Computed values

## cubic ScB12, element: Sc
r2SCAN, harmonic results
minimum optical phonon frequency at q = 0 (r2SCAN, imaginary given as negative): -57 cm-1
highest zone-centre mode frequency from r²SCAN, neglecting LO–TO splitting: 1108 cm-1
min. cell-doubling phonon freq. (r2SCAN, imaginary as negative): 123 cm-1
r2SCAN imaginary soft-mode frequency (most negative value, 0 if none): -57 cm-1
maximum phonon frequency (r2SCAN): 1108 cm-1

## ZnTeO4 (P21/c, #14), element: Te
r2SCAN+rVV10, harmonic results
minimum optical phonon frequency at q = 0 (r2SCAN, imaginary given as negative): 108 cm-1
highest zone-centre mode frequency from r²SCAN, neglecting LO–TO splitting: 777 cm-1
min. cell-doubling phonon freq. (r2SCAN, imaginary as negative): 72 cm-1
r2SCAN imaginary soft-mode frequency (most negative value, 0 if none): 0 cm-1
maximum phonon frequency (r2SCAN): 791 cm-1
r²SCAN mean phonon frequency: 381 cm-1

## LiRuIn2 (Fm-3m)
r2SCAN+rVV10, harmonic results
minimum optical phonon frequency at q = 0 (r2SCAN, imaginary given as negative): 148 cm-1
highest zone-centre mode frequency from r²SCAN, neglecting LO–TO splitting: 348 cm-1
min. cell-doubling phonon freq. (r2SCAN, imaginary as negative): 62 cm-1
r2SCAN imaginary soft-mode frequency (most negative value, 0 if none): 0 cm-1
maximum phonon frequency (r2SCAN): 363 cm-1
r²SCAN mean phonon frequency: 179 cm-1

## CaCuGe2 (Cmcm, #63)
r2SCAN, harmonic results
minimum optical phonon frequency at q = 0 (r2SCAN, imaginary given as negative): 17 cm-1
highest zone-centre mode frequency from r²SCAN, neglecting LO–TO splitting: 279 cm-1
min. cell-doubling phonon freq. (r2SCAN, imaginary as negative): -31 cm-1
r2SCAN imaginary soft-mode frequency (most negative value, 0 if none): -31 cm-1
maximum phonon frequency (r2SCAN): 279 cm-1